Calculated properties

[DFT (PBEsol)] SnPbS2, sheet: E_vac − E_VBM = 4.40 eV
[HSE06@PBE] SnZrSSe3 in Cm, sheet, 1L: E_vac − E_VBM = 6.45 eV
[hybrid DFT (HSE06)] HgCdS2 in R3m, (11-20) facet, t_film = 8.4 Å: electron affinity = 4.41 eV
[DFT (PBE)] vacancy-ordered double perovskite WRb2Cl6, (111) facet, t_film = 22.7 Å: mean density of states in a window of roughly ±0.2 eV centred on EF = 1.210 states/eV per atom